Computed values

K2IrBr6 (Fm-3m); r²SCAN+rVV10; interband imaginary permittivity ε″ at 0.5 eV 0.05; interband imaginary permittivity ε″ at 0.75 eV 0.05; interband imaginary permittivity ε″ at 1 eV 0.20; interband imaginary permittivity ε″ at 1.25 eV 0.22; interband imaginary permittivity ε″ at 1.5 eV 0.30; interband imaginary permittivity ε″ at 2 eV 0.19
Mg6ZnFeO8 (P4/mmm); r²SCAN+U shifted to the HSE06 gap; ordinary refractive index at 589 nm 1.85; refractive index n in the crystallographic c direction at λ = 589 nm 1.83
Zr4C2BiS (P-6m2); r²SCAN; worst-axis ρ0λ 49.6 ×10⁻¹⁶ Ω m²
Pt2O2F3 (C2/c); r²SCAN; elastic tensor component C11 207 GPa; elastic tensor component C12 109 GPa; elastic tensor component C13 101 GPa; elastic tensor component C22 139 GPa; elastic tensor component C23 96.4 GPa; elastic tensor component C33 154 GPa
LaPd2O4 (I41/a); HSE06; calculated single-spin-channel band gap 3.00 eV
YScSi2O7 (C2); r²SCAN with spin–orbit coupling; spin splitting ΔEVB 0.00 meV; spin splitting ΔCB 0.00 meV
BaAg4Zn2 (I4/mmm); r²SCAN; width of the energy range where the principal components of Re ε differ in sign 0.00 eV; average interband contribution to Im(ε) in the 800–2500 nm range 41
FeSc7Br12 (R-3); r²SCAN+rVV10; V/N 26.2 Å³/atom
Ag3Zn6Ga2 (C2/m); r²SCAN; width of the energy range where the principal components of Re ε differ in sign 0.00 eV; average interband contribution to Im(ε) in the 800–2500 nm range 81
Gd3MoO7 (Pnma); r²SCAN+U; energy separation between the spin-up and spin-down valence band maxima 1.20 eV; opposite-spin conduction band edge above the CBM 0.41 eV
LiCrBO3 (P-1); r²SCAN+U shifted to the HSE06 gap; n at 589 nm along the indicatrix axis 58° from the crystallographic c axis 1.74; index of refraction at 589 nm along a principal axis tilted 33° from b 1.77; n (λ = 589 nm, E at 31° to a) 1.79
FePTe (P2_1/c); r²SCAN with spin–orbit coupling; SOC-corrected r2SCAN band gap 1.02 eV